DFT results

At the r²SCAN level, migration of the Br interstitial in zinc-blende boron nitride (path: the lowest for long-range travel, charge -1) (remark: a rival form or path lies close; it may have changed its form; not checked against measurements) shows a migration barrier at -2% biaxial strain in the (001) plane in the most favourable orientation of 4.505 eV and a migration barrier at -1% strain under uniaxial stress along [110] in the most favourable orientation of 4.287 eV.